With rev-vdW-DF2//r²SCAN+rVV10, we obtain for butylsilane adsorbed on amorphous SiO₂ with 4.1 OH/nm² (1.45 nm² supercell) (remark: not checked against measurements; one patch of a glass that a learned potential made; the slab has a lower form) a molecular ΔE_ads (negative for binding) of -0.67 eV.